First-principles data

formula	space group	case	theory	result
Hf$_2$TaC$_3$	C2/m, #12	C2/m site ordering, fraction of unlike pairs = 50%	PBEsol	density of states within about 0.4 eV of the Fermi level 0.219 states/eV per atom
InGaP2	Pmn21	-	GFN1-xTB (tight binding)	volume 24.1 Å³ per atom